β-Ga2O3 (space group C2/m), Ag on Ga's site, charge -1, spin 1/2, on the Ga site with 6 O at a mean 2.00 Å, about C1 symmetry, nucleus: Ga with 6 O at 1.90 to 2.09 Å, 3.08 Å from the atom with the most spin by r2SCAN on HSE06 geometries (remark: the isotropic part lacks core polarization; in a test radical the isotropic part was over 25% off the all-electron value) → ⁶⁹Ga isotropic hyperfine coupling -15.9 MHz, b(⁶⁹Ga) (axial hf term, A∥ = a + 2b) 0.33 MHz